Compound; Space group; Functional; DOS within ~0.2 eV of EF [states/eV per atom]; Spin polarisation of the electronic states near the Fermi level [%]; Polycrystalline shear modulus in the Voigt-Reuss-Hill approximation [GPa]; VRH Young's modulus [GPa]; Elastic modulus C11 [GPa]; Elastic modulus C12 [GPa]
Mn6PtAl; Pm-3; r²SCAN; 0.570; -36.51; 59.17; 148.2; 212.0; 43.84